TiNi₂Al₅ (space group I4/mmm, No. 139)
functional: DFT-PBEsol
DOS near E_F (about ±0.4 eV): 0.338 states/eV per atom

CaPS₃ (space group P2₁/c, No. 14), C atom occupying a P lattice site, substitution level 1/8
functional: r2SCAN50
calculated HOMO-LUMO gap: 4.492 eV
net magnetic moment of the simulation cell (spin only): 1 μB
maximum local spin moment: 0.334 μB

Sc2FePt, (110) film, about 11 Å thick
functional: DFT-r2SCAN
magnetic moment per atom: 0.41 μ_B/atom

RuNi5 (space group Pmmn)
functional: DFT-HSE06
calculated bandgap: 0.00 eV

CoPt3 (space group Pm-3m), Zn substituting for Co, 1 in 8
functional: r2SCAN+rVV10
DOS near E_F (about ±0.4 eV): 0.790 states/eV per atom
spin polarization near E_F: -17.22 %
maximum local spin moment: 2.264 μB

MnNi₆Al (space group P4/mmm, No. 123)
functional: DFT-r2SCAN
lattice parameter a: 5.006 angstrom
length of lattice vector c: 3.537 angstrom
mass density: 8.132 g/cm^3
nearest-neighbor distance averaged over all atoms: 2.496 angstrom
average distance between Al and its 12 nearest neighbours: 2.498 angstrom

(010)-oriented Sr₂HfBiO₆ surface (space group P2₁/c, No. 14), d_slab = 11.9 Å
functional: DFT-r2SCAN
electron affinity (EA): 3.71 eV

CdZn₃Te₄ (space group Pmm2, No. 25), neutral missing Te atom (next to 2 Cd and 2 Zn), 32-atom supercell, referenced to the pure elements
functional: DFT-r2SCAN
ΔE_f: 2.54 eV

(001)-oriented Ti₃MoC₃ surface (space group Cmcm, No. 63), d_slab = 10.7 Å
functional: DFT (LDA)
WF: 4.55 eV

MnFe₃PtNi₃ (space group Imm2, No. 44)
functional: DFT-PBEsol
longitudinal sound speed in the polycrystalline material: 5.467 km/s
shear sound speed (polycrystalline): 3.040 km/s
θ_D^el: 446.8 K

Hf₂ZrTi₂S₁₀ (space group P3m1, No. 156)
functional: DFT-HSE06
calculated widest DOS gap near the Fermi level E_F: 1.063 eV
calculated HOMO-LUMO gap: 1.063 eV

211 MAX phase Nb₂AlC, Pt atom occupying an Al lattice site, substitution level 1/8
functional: BEEF-vdW
remark: doubtful: it includes the strain energy of another functional's geometry
ΔE_sub: 0.18 eV

(100)-oriented K₂MgGeSe₄ surface (space group I4̄2m, No. 121), d_slab = 11.9 Å
functional: TM
electron affinity (EA): 3.45 eV

(110)-oriented Ti₃Cu₂Ga surface (space group P4/mmm, No. 123), d_slab = 7.9 Å
functional: DFT-HSE06
WF: 3.96 eV

LiZrPdAl (space group F4̄3m, No. 216), Na atom occupying a Li lattice site, substitution level 1/8
functional: r2SCAN+D3(BJ)-ATM
ΔE_sub: 1.51 eV

Ca2CrNbO6 (space group P21/c), neutral Nb-on-Ca antisite, 40-atom cell
functional: r2SCAN+rVV10
remark: not the ground state
net magnetic moment of the simulation cell (spin only): 13 μB
maximum local spin moment: 2.509 μB

Cu₈In (space group I4/mmm, No. 139)
functional: PET-MAD-S 1.6 (machine-learned potential)
atomic volume: 12.5 Å3/atom

Ba₂Pt₅Au₅ (space group Pmmm, No. 47), Ca atom occupying a Ba lattice site (next to 6 Au and 12 Pt), substitution level 1/4
functional: AM05
DOS near E_F (about ±0.4 eV): 0.472 states/eV per atom

1T-silicon ditelluride (space group P3̄m1, No. 164), Cu atom occupying a Si lattice site, substitution level 1/9
functional: rMS-RPBEl
DOS near E_F (about ±0.4 eV): 0.399 states/eV per atom

V₄AgTe₈ (space group F4̄3m, No. 216)
functional: DFT-r2SCAN
DOS near E_F (about ±0.4 eV): 0.486 states/eV per atom
spin polarization near E_F: 35.06 %
maximum local spin moment: 1.935 μB

WCoNi₂Si₅ (space group P3m1, No. 156)
functional: vdW-DF-cx
DOS near E_F (about ±0.2 eV): 0.278 states/eV per atom

(112̄0)-oriented ZrNiGe surface (space group P6₃mc, No. 186), d_slab = 6.1 Å
functional: TASK
DOS near E_F (about ±0.2 eV): 0.943 states/eV per atom

Cu11Sb3 (space group Pm), neutral Cu-on-Sb antisite (site 1 of 3), 28-atom cell, Cu-rich
functional: DFT-r2SCAN
ΔE_f: 0.35 eV

ScZr₃Co₈ (space group R3m, No. 160), Ti atom occupying a Sc lattice site, substitution level 1/4
functional: DFT-HSE06
DOS near E_F (about ±0.4 eV): 0.780 states/eV per atom

ScIrGa (space group Pnma), Pb substituting for Ga, 1 in 8
functional: DFT-r2SCAN
lattice parameter a: 6.412 angstrom
b: 4.301 angstrom
length of lattice vector c: 7.560 angstrom
mean distance between the dopant and its 4 nearest neighbours: 2.693 angstrom
relative change in volume per atom: 2.484 %

TiSi₇C₈ (space group Cm, No. 8), neutral missing Si atom (site 2 of 7), 32-atom supercell
functional: PBEsol+DMFT
max. long-lived d moment (PM state): 0.029 μB
largest unscreened (instantaneous) d-shell local moment: 1.440 μB

AgCu2AuSn2 (space group Cmcm), (010) surface, 12.6 Å film
functional: HISS
calculated bandgap: 0.00 eV

thallic chloride (TlCl₃) (space group C2/m, No. 12)
functional: rev-vdW-DF2
atomic volume: 28.0 Å3/atom

Mg2Ga2Al3 (space group C2/m)
functional: DFT-HSE06
calculated bandgap: 0.00 eV

InGaSe₂ (space group P3m1, No. 156), ultrathin sheet, 3L
functional: r2SCAN+D3(BJ)
electron effective mass m*: 0.15 m₀

Ti₂MnSe₆ (space group C2/m, No. 12), vanadium atom occupying a Ti lattice site, substitution level 1/6
functional: DFT-HSE06
remark: doubtful: it includes the strain energy of another functional's geometry
ΔE_sub: 1.03 eV

MgCu₂In (space group P6₃/mmc, No. 194), Au atom occupying a Cu lattice site, substitution level 1/12
functional: DFT-HSE06
DOS near E_F (about ±0.4 eV): 0.248 states/eV per atom